1. GaP doped with beryllium to a concentration of 1×10¹⁵ cm⁻³ at a strain of +0.5%: effective-mass theory with HSE06 parameters and dopant level EB 45.6 meV